| formula | case | functional | remark | activation barrier from reactants adsorbed at infinite separation [eV] |
|---|---|---|---|---|
| surface step CCCH<sub>2</sub>CH<sub>2</sub>CHO* + O* → CCCH<sub>2</sub>CH<sub>2</sub>CO* + OH* on the (100) face of iridium | - | RPBE//rev-vdW-DF2 | - | 0.37 |
| reaction H2* + I* → HI* + H* on Al-terminated D023-ZrAl3(110) | - | r2SCAN+rVV10//rev-vdW-DF2 | the same calculation in rev-vdW-DF2 missed its lab check | 1.64 |
| reaction Rh(hfac)(CO)2* + O* → Rh(CO)2* + CF3C(O)2CHC(CF3)O* on Rh(211) precovered with 5.6 O per nm² | 1.78 nm² cell, hfac: hexafluoroacetylacetonate | optB88-vdW//rev-vdW-DF2 | the same calculation in rev-vdW-DF2 missed its lab check on clean surfaces' barriers; the layer rearranges into a higher form than its reference, and a lower one may exist; the barrier may be too low, as DFT didn't follow the whole path; DFT didn't follow the whole path | 1.15 |
| the reaction H2O* + Cl* → HCl* + OH* on Si/Ti-terminated Ti5Si3(0001) | - | optB88-vdW//rev-vdW-DF2 | the same calculation in rev-vdW-DF2 missed its lab check; the program warned about an electronic state | 1.25 |
| reaction CuI* + Al* → AlI* + Cu* on Cu(111) | - | r2SCAN+rVV10//rev-vdW-DF2 | the same calculation in rev-vdW-DF2 missed its lab check; the saddle is only one stage's, and another may be higher; a lower minimum lies just before the saddle; DFT didn't follow the whole path; the top lies below the separated reactants or products | -0.06 |
| the reaction cyclo[C(CHO)CHCHCHCH]* + O* → cyclo[C(CO)CHCHCHCH]* + OH* on Pt(111) | - | optB88-vdW//rev-vdW-DF2 | the same calculation in rev-vdW-DF2 missed its lab check | 1.33 |
| the reaction Ru(CH3)Cp(CO)2* + O* → Ru(CH3)Cp(CO)* + CO2* on Ru(0001) precovered with 10.1 O per nm² | 1.59 nm² cell | RPBE//rev-vdW-DF2 | the barrier may be too high, as the path starts above the reactants' lowest state; the barrier may be too low, as DFT didn't follow the whole path; DFT didn't follow the whole path | 0.85 |
| reaction Hf(N(CH3)2)3(Cp)* + H* → Hf(N(CH3)2)3* + CpH* on Si-terminated HfSi(210) (axes b < c < a) | - | rev-vdW-DF2 | this method missed its lab check; the path may rise further; only an estimate, as no saddle converged | 0.56 |